DFT results

At the HISS level, the point defect N_O in ferroelectric orthorhombic hafnia (O site type: 3 × Hf at mean 2.10 Å, spin polarization 1 μB at q = 0 and 0 μB at q = -1, metastable minimum used for q = -1) (remark: such values missed their lab check) shows a vertical optical emission energy, conduction band to defect, charge 0 before capture of 2.62 eV, a vertical photoionization energy for electron emission from charge state -1 of 5.25 eV, a vertical PL energy, valence band hole captured by the defect at q = -1 of 1.72 eV and a vertical hole photoionization energy of the defect in charge state 0 of 4.35 eV.
According to DD-r2SCAN, Sn on Al's site in alpha-Al2O3 (R-3c) (net spin 1 μB at charge 0 and 0 μB at charge -1) (remark: one charge is never the lowest (negative U); such values missed their lab check) has a vertical optical emission energy, conduction band to defect, charge 0 before capture of 1.52 eV, a vertical photoionization energy for electron emission from charge state -1 of 4.82 eV, a vertical PL energy, valence band hole captured by the defect at q = -1 of 5.33 eV and a vertical hole photoionization energy of the defect in charge state 0 of 8.63 eV.